Q: What does PBEsol on HSE06 geometries give for Ir on Ge's site in rutile GeO2 in P42/mnm (charge 0, spin 1/2, about D2h symmetry, nucleus: Ge with 6 O at 1.86 to 1.91 Å, 3.46 Å from the atom with the most spin, mean of 4 alike)?
A: The CQ(⁷³Ge) is 15.9 MHz and the spin density integrated over the atom's Voronoi cell is 0.000 electrons.